Calculations on La2AgIn3 (space group P3m1) with DFT-PBEsol yield a lowest ω_opt(Γ) (< 0 if imaginary) of 76.02 1/cm.

With DFT (LDA), we obtain for α-iron disilicide (-2.4% biaxial (001) strain at constant perpendicular cell length) a lowest ω_opt(Γ) (< 0 if imaginary) of 245.6 1/cm.